Computed values

HSE06 ΔSCF on r²SCAN+rVV10 geometries run on hydroxylated monoclinic HfO2(-111), with 2.3 terminal OH, 2.3 bridging OH and 2.3 H2O per nm², surface Hf atom (bonded to 6 O, and to 2 F of the adsorbate; 1.6 Å below the adsorbate-free surface's top heavy atom) beside reacted F2 (split into 2 × F (on Hf)), coverage 0.76 per nm² (remark: its lab check passed, but had no case like this; other products may be lower; less sure for a transition metal in a compound) finished: EB(Hf 4f7/2) − EB(substrate Hf 4f7/2) = 0.31 eV
optB86b-vdW on r²SCAN geometries run on Al in Fm-3m, no. 225, silicon diffusion by exchange with a vacancy, substitutional on the Al site, paired with V_Al (remark: the same calculation in r2SCAN missed its lab check on differences between solutes) finished: activation energy of diffusion with equilibrium vacancies = 0.96 eV, Q at fixed vacancy concentration = 0.44 eV
hybrid DFT (HSE06) run on wurtzite GaN in P6_3mc, no. 186, calcium–boron defect pair (Ca_Ga–B_Ga), most stable configuration of each charge state (remark: it may have changed its form; not checked against measurements) finished: thermodynamic transition level ε(0/-1) relative to the valence band maximum under -2% biaxial strain in the (001) plane = 0.781 eV
r²SCAN on HSE06 geometries run on wurtzite AlN in P6_3mc, no. 186, titanium–silicon defect pair (Ti_Al–Si_Al), charge 0, spin 1, about C1 symmetry, nucleus: Al with 4 N at 1.85 to 1.91 Å, 2.95 Å from the atom with the most spin (remark: the isotropic part lacks core polarization) finished: isotropic ²⁷Al HFCC = 9.06 MHz, ²⁷Al anisotropic hyperfine constant b (A∥ = a + 2b) = 0.37 MHz
r²SCAN+rVV10 run on β-phase Si3N4(0001) at coverages of 6.0 NH2 nm⁻² and 6.0 NH nm⁻², reaction N-SiHCl2* + N → N-SiCl2* + NH (hydrogen abstraction by a radical; following N-H* + SiHCl3 → N-SiHCl2* + HCl; the grafted Si is bonded to one NH of the surface), periodic cell with a 1.50 nm² cross section (remark: charges from the smooth valence density) finished: transition-state Bader charge of the reacting silicon atom = 2.45 e, transition-state Bader charge of the reacting hydrogen atom = -0.05 e, transition-state Bader charge of the reacting nitrogen atom = -0.24 e
r²SCAN on HSE06 geometries run on rutile TiO2, platinum replacing titanium, charge +1, spin 1/2, about C1 symmetry, nucleus: Ti with 6 O at 1.82 to 2.12 Å, 2.12 Å from the atom with the most spin finished: N↑ − N↓ in the atom's Voronoi cell = -0.010 electrons
B3LYP-D4/C-PCM run on first intermediate in the aqueous cleavage of the Si-As bond of SiF3-AsH2 (a cluster model of arsenic-doped silicon) by water, 3 further explicit waters, in pure water, associative path; at this point: adduct finished: Si(central)–As(leaving) bond length = 2.373 Å, new Si–O bond length = 1.734 Å, ∠(new ligand–central atom–leaving group) = 127 degrees
r²SCAN+rVV10 run on substrate-free (100) film of beta-Ga2O3 (C2/m) made up of 6 cationic layers, hkl referred to a 12.2×3.0×5.8 Å cell, p(2×1) surface cell, clean surfaces, 2 Mg substituting Ga and 1 O vacancy per 35 Å², dopants in the topmost cation layer (remark: not checked against measurements) finished: solution energy (taking up rock-salt MgO and giving off β-Ga2O3) = 0.696 eV per Mg, doping-induced shift of the dopant-side vacuum level relative to the far-side vacuum level = -0.24 eV
DFT (r2SCAN) run on O vacancy with added NH near the interface of amorphous SiO2 on amorphous InGaZnO4, depth in a-SiO2 = 0.3 Å, relative to interface 1 (remark: one site in one model; the passivant doesn't stay bonded at the defect; includes a wider rearrangement of the stack; the same calculation in HSE06 missed its lab check) finished: defect level (+3/+2) above EV of a-InGaZnO4 = 0.37 eV, defect level (+2/0) above EV of a-InGaZnO4 = 0.84 eV
r²SCAN+rVV10 run on OSG network (SiCOH) of composition Si22C22O33H66 with as many CH3 groups as silicon atoms, reaction Si-O + CH3OH → Si-OCH3 + H-O of one molecule with one Si-O bond, in the product formed at one typical bond 1.63 Å long, which had 3 O and 1 C around the attacked silicon and 2 Si around the outgoing oxygen at 130° to the bond (remark: the glass is a bond-switching model) finished: partial charge of the attacked silicon from Bader analysis = 3.15 e, Bader charge of the leaving oxygen = -1.47 e, atoms-in-molecules (AIM) net charge of the molecule's oxygen = -1.38 e, Bader effective charge of the H atom that undergoes transfer = 0.64 e
DFT (PBEsol) run on one Ir adatom at the triangular-microfaceted B step of the Ag(111) surface (remark: the same calculation in r2SCAN+rVV10 missed its lab check on barriers; the adatom is metastable, as it's lower once it enters or rearranges the surface; functionals disagree on its spin) finished: energy barrier for adatom hops across the upper terrace = 0.102 eV, diffusion barrier for hopping along the lower step edge = 0.586 eV, activation energy for hopping down over the step edge, starting at the upper edge = 0.952 eV, Ehrlich-Schwoebel (ES) barrier, hopping mechanism, as descent saddle minus terrace saddle = 0.850 eV
DD-PBE0 on HSE06 geometries run on rutile SnO2, nitrogen–nitrogen defect pair (N_O–N_O), charge +2, spin 1, about C1 symmetry, nucleus: Sn with 5 O at 2.01 to 2.08 Å and 1 N at 2.24 Å, 2.93 Å from the atom with the most spin (remark: the isotropic part lacks core polarization) finished: isotropic ¹¹⁹Sn hyperfine coupling constant A_iso = -443 MHz, anisotropic part (A∥ − a)/2 of the ¹¹⁹Sn hyperfine interaction = -26.4 MHz